| compound | space group | system | method | calculated E_g^dir [eV] |
|---|---|---|---|---|
| ordered Ba0.5Ca0.5TiO3 | P4/mmm | (110) in-plane biaxial strain of +3% | GGA-PBE | 1.801 |
| lithium bismuth niobium oxide (Li2BiNbO6) | R3 | - | r²SCAN | 1.805 |
| scandium indium oxide (ScInO3) | R3c | - | RPBE | 2.800 |
| zinc tin oxide (ZnSnO2) | P4mm | - | LDA | 1.813 |
| LaYAl2O6 | I-42m | -3% biaxial strain in the (001) plane | HSE06@PBE | 5.119 |
| ordered Sn0.0625Si0.25Ge0.6875 | Pm | under biaxial strain of +2% in the (010) plane, other dimensions fixed | HSE | 0.498 |
| CaCl2 (calcium chloride) | - | sheet, isotropic in-plane strain of +1.2% | HSE | 7.415 |
| As2GeKNa | Ima2 | (001) in-plane biaxial strain of -0.5% | HSE06@PBE | 1.380 |